At the PBEsol+D3(BJ) level, the (110) surface plane of InGaAsSb (P222_1, No. 17) (4.3 Å film) (remark: doubtful: it includes the strain energy of another functional's geometry) shows an E_surf of 0.66 J/m^2. At the MACE-MPA-0 (machine-learned potential) level, the (110) surface of Zr5Mo (P4/mmm) (9.3 Å film) shows an E_surf of 1.51 J/m^2. At the HSE06 level, the (001) surface of Rh5NiIn6 (P2/m) (20.5 Å film) (remark: doubtful: it includes the strain energy of another functional's geometry) shows an E_surf of 1.20 J/m^2. At the HSE06 level, the (10-10) surface plane of Sc4Rh2NiGa (R-3m, No. 166) (3.9 Å film) (remark: doubtful: it includes the strain energy of another functional's geometry) shows an E_surf of 1.55 J/m^2. At the PBEsol level, the (110) surface plane of TiGeO4 (C2/m, No. 12) (10.5 Å film) shows an E_surf of 0.66 J/m^2. At the PBEsol level, the (010) surface of CuMnBiSe3 (P21/m) (5.9 Å film) (remark: not the ground state) shows an E_surf of 0.39 J/m^2. At the r2SCAN level, the (100) surface plane of Fe3Al2 (Fdd2, No. 43) (6.4 Å film) (remark: doubtful: it includes the strain energy of another functional's geometry) shows an E_surf of 1.88 J/m^2. At the BEEF-vdW level, the (010) surface plane of YRuSi (Pnma, No. 62) (8.6 Å film) (remark: doubtful: it includes the strain energy of another functional's geometry) shows an E_surf of 1.70 J/m^2. At the LDA level, the (010) surface plane of SrCF (C2/m, No. 12) (4.1 Å film) shows an E_surf of 0.81 J/m^2. At the r2SCAN level, the (110) surface plane of MgNbCo2 (Fm-3m, No. 225) (6.3 Å film) shows an E_surf of 2.15 J/m^2. At the HISS level, the (010) surface plane of EuIrSn2 (Cmcm, No. 63) (11.0 Å film) (remark: doubtful: it includes the strain energy of another functional's geometry) shows an E_surf of 0.72 J/m^2. According to PBEsol, the (11-20) surface plane of Ca2MgO3 (P-3m1, No. 164) (9.7 Å film) has an E_surf of 1.54 J/m^2.